DFT results

N1 Sc3 Zn1 (Pm-3m, no. 221) by r2SCAN → volume per atom 17 Å³ per atom
B1 C1 Sc1 (P63/mmc, no. 194) by r2SCAN → volume per atom 9 Å³ per atom
Sc2CuSe (Pnma) by r2SCAN → volume per atom 19 Å³ per atom
B1 Mg2 N3 Zn1 (P63/mmc, no. 194) by r2SCAN → volume per atom 12 Å³ per atom